First-principles data

Ga2SiO4F2 (Pnma) | r²SCAN shifted to the HSE06 gap | refractive index n<sub>a</sub> at 589 nm: 1.67 | real part of the refractive index for E ∥ b at 589 nm: 1.69 | index of refraction along c at a wavelength of 589 nm: 1.66
monoclinic La2 Ru1 Zn2 (No. 12) | r2SCAN | Fermi-level density of states: 0.68 per eV per atom
CaPt2Ga5 (Immm) | r2SCAN | ρλ product along the least favorable axis: 21.6 ×10⁻¹⁶ Ω m²
tetragonal Ca2 K2 P1 Sb1 (No. 99) | r²SCAN with spin–orbit coupling | spin splitting of the valence band: 0.00 meV | energy separation of the spin-split conduction bands: 0.00 meV